Within r2SCAN meta-GGA, LaPd10Pt2 in #69 is found to have a Fermi-level DOS including spin-orbit effects of 1.08 per eV per atom. Within r2SCAN meta-GGA, Sc12Fe6Bi in #204 is found to have a 6p orbital population per Bi atom (occupied states) of 4.1 and an occupied Bi 6p band center relative to the Fermi level of -3.39 eV. CaScBO4 in #11 was studied in r²SCAN shifted to the HSE06 gap, where its nb(589 nm) equals 1.85, its n (λ = 589 nm, E at 52° to a) equals 1.88 and its principal index of refraction at λ = 589 nm with vibration direction 34° from c equals 1.91. CaNiAu in #74 was studied in r2SCAN meta-GGA, where its stiffness matrix element C44 equals 54.4 GPa, its stiffness matrix element C55 equals 47.4 GPa and its stiffness matrix element C66 equals 37.8 GPa. Rb3Ag2CeCl9 in #164 was studied in r²SCAN+rVV10, where its E_f equals -1.9 eV per atom. Within r2SCAN meta-GGA, CaYCu3 in #63 is found to have a plasma frequency of 4.28 eV, a root-mean-square Fermi velocity of 4.76 ×10⁵ m/s, a ρ·λ of 14.4 ×10⁻¹⁶ Ω m², a minimum plasma frequency of 3.86 eV, a largest intraband plasma frequency of 4.85 eV and a product of bulk resistivity and mean free path (ρ0λ) along the optimal axis of 11.5 ×10⁻¹⁶ Ω m². LiVO(CO3) in P21/c was studied in r²SCAN+U, where its E above hull equals 41 meV per atom and its density ρ equals 3.33 g/cc. Cs2LiBiF6 in #225 was studied in HSE06 hybrid DFT, where its calculated smallest direct gap equals 6.84 eV, its calculated SOC-corrected band gap equals 4.96 eV and its calculated smallest direct gap including spin–orbit coupling (SOC) equals 5.53 eV.